Computed values

HfO2 (space group Pca21), interstitial H next to interstitial O, charge 0, spin 1/2, about C1 symmetry, nucleus: O with 2 O at 2.05 to 2.29 Å and 3 Hf at 2.08 to 2.22 Å, part of the defect and with the most spin / r2SCAN on HSE06 geometries (remark: this charge is never the stable one; the electron may be partly the host's own) / C_Q(¹⁷O): -7.74 MHz / net unpaired spin inside the atomic Voronoi polyhedron: 0.530 electrons